HSE06 on r2SCAN geometries run on low-density non-crystalline InGaZnO4 (mass density 5.53 g/cm³), In atom (bonded to 6 O; to 4 O without the defect; 2.63 Å from the defect) at interstitial H (charge -1; as a hydroxyl; nearest metals Ga at 2.4 Å, In at 2.6 Å, In at 2.8 Å, Ga at 2.8 Å and In at 2.8 Å) (remark: such values missed their lab check, which had only other elements; a learned potential made the glass; the structure isn't a minimum in HSE06; metals trap two of the electrons, and in HSE06 such forms are almost never as stable as charge +1; includes a lasting rearrangement of the glass) finished: ¹¹⁵In NMR quadrupolar coupling parameter C_Q = 182 MHz